{"compound": "diamond cubic silicon", "space_group": "No. 227", "system": "nearest-neighbor B_Si–Si_i pair, M_tot = 1 μ_B at q = 0, M_tot = 0 μ_B at q = -1", "method": "HISS", "remark": "one charge is never the lowest (negative U); such values missed their lab check", "emission bandwidth at 0 K for hole capture by a center of charge -1 [eV]": 0.16}